Q: What does r2SCAN give for orthorhombic Ho₂ZnTiO₆ [Pmc2₁]?
A: The heat of formation is -3.34 eV atom⁻¹.

Q: What does r2SCAN give for hexagonal KNa₂HS₂ [P6₃mc]?
A: The heat of formation is -1.04 eV atom⁻¹.